Calculated properties

Within HSE06, Al-site Zr paired with Al-site Zn in α-aluminium oxide (charge +1, spin 1/2, about C1 symmetry, nucleus: Al with 6 O at 1.82 to 2.00 Å, 1.86 Å from the atom with the most spin) (remark: the isotropic part lacks core polarization) is found to have an isotropic component of the aluminum-27 hyperfine interaction of -26.7 MHz and a ²⁷Al anisotropic hyperfine constant b (A∥ = a + 2b) of 1.13 MHz. Al-site Mo in wurtzite aluminum nitride (charge -1, spin 2, about C1 symmetry, nucleus: Al with 4 N at 1.82 to 1.91 Å, 3.21 Å from the atom with the most spin) was studied in DD-PBE0 on HSE06 geometries (remark: the isotropic part lacks core polarization), where its isotropic component of the aluminum-27 hyperfine interaction equals 6.42 MHz and its ²⁷Al anisotropic hyperfine constant b (A∥ = a + 2b) equals -0.46 MHz.